Computed values

Task: estimate the r²SCANh result for Be1 O6 V2 [#2].
Answer: calculated band gap 4.1 eV

Task: estimate the r2SCAN result for the (103) facet of Al2 Fe2 Ir1 [#139].
Answer: surface energy 2.1 J/m²

Q: What does G0W0 from r²SCAN (with r²SCAN's spin-orbit coupling added) give for ZnInAlSnN4 [Pc]?
A: The calculated least direct gap by G0W0 with spin-orbit coupling is 2.25 eV and the calculated excess of the least direct gap over the band gap by G0W0 with spin-orbit coupling is 0.00 eV.

Task: estimate the r²SCAN+rVV10 result for Cs1 Pd5 Sn1 Te2 [#123].
Answer: bulk modulus 49 GPa

Task: estimate the r2SCAN result for the (11-21) surface of NiP [P63/mmc] (no spin).
Answer: work function 5.0 eV

Q: What does r2SCAN give for the (021) surface of Lu2Mo3O12 [C2/c] (remark: perhaps lowered by a distortion)?
A: The surface energy is 0.6 J/m².

Q: What does HSE06 give for IrSi [P213]?
A: The calculated band gap is 0.0 eV.

Q: What does r2SCAN give for Ni3 Pt13 [#38]?
A: The formation energy is -0.1 eV per atom.

Q: What does the study of a defect (r²SCAN, against HSE06's band edges) give for V<sub>O</sub> in O6 Sn2 Zr1 [#162]?
A: The mid-gap formation energy of an O vacancy at the oxygen-poor limit is 1.36 eV.

Task: estimate the r²SCAN+rVV10 result for Na<sub>5</sub>TlC<sub>12</sub>(BH<sub>4</sub>)<sub>2</sub> [#164].
Answer: shear modulus 48 GPa and Young's modulus 116 GPa

Task: estimate the r2SCAN result for the (001) facet of Cu1 K1 Ni2 O6 [#63] (slab: large).
Answer: adsorption energy of F by r2SCAN 1.01 eV

Q: What does r2SCAN give for the (22-1) facet of Al1 Ga1 O3 [#15]?
A: The surface energy is 1.4 J/m².